First-principles data

initially bare Al(111), then modified (added O: 3.6 per nm²), recoil ejection of AlO from the surface, kick along the outward normal to the group AlO as a whole with ligands that it shared with its neighbours, which has 6 Al-Al, 1 Al-O and 2 O-Al bonds to the surface and whose Al lies 0.61 Å below the highest atom, 0.83 nm² cell at 0 K, one trajectory after a recoil of 12.33 eV
functional: r2SCAN molecular dynamics
attractive force drawing AlO back to the surface after 63.91 fs: 1.79 eV/Å
attractive force drawing AlO back to the surface after 77.68 fs: 1.46 eV/Å
attractive force drawing AlO back to the surface after 93.59 fs: 1.01 eV/Å
attractive force drawing AlO back to the surface after 112.84 fs: 0.49 eV/Å
attractive force drawing AlO back to the surface after 133.06 fs: 0.25 eV/Å
attractive force drawing AlO back to the surface after 152.97 fs: 0.27 eV/Å